| Formula | Case | Method | Remark | Result |
|---|---|---|---|---|
| the gas-phase dissociation Bi(NH2)3⁻ → Bi(NH2)2⁻ + NH2 | - | ωB97M-V//ωB97X-D3(BJ) | not checked against measurements; the ion is at best metastable; a dipole-bound anion wouldn't show in this basis | E_diss at 0 K 1.30 eV |
| Si(001)-(2×1):H at −3.0% in-plane strain | neutral Sb atom on Si's site, periodic cell with a 2.22 nm² cross section | rev-vdW-DF2//r2SCAN+rVV10 | r2SCAN+rVV10 missed its lab check; a state is metallic, and so sensitive to the k-mesh | segregation energy from the ninth atomic layer to the sixth atomic layer (negative if favourable) 0.00 eV; segregation energy from the ninth atomic layer to the top atomic layer, with that site's H gone to the gas as ½ H2 (negative if favourable) -1.28 eV |
| Mo(NH)(OH)Cl* → Mo(NH)Cl* + OH* on the Mo/N-terminated β-Mo2N(001) surface | - | rev-vdW-DF2 | this method puts whole depositions too far uphill | surface reaction energy ΔE, each adsorbate in its own cell 0.20 eV |
| gaseous InF3(NH3) | - | PBE0-D3(BJ) | - | magnitude of the dipole moment 6.13 D; highest occupied molecular orbital (HOMO) energy -10.08 eV; theoretical HOMO-LUMO energy gap 8.17 eV; ZPE 115.0 kJ mol⁻¹; entropy at 298 K and standard pressure 372 J/(mol K); harmonic frequency of the strongest IR band 616 cm-1 |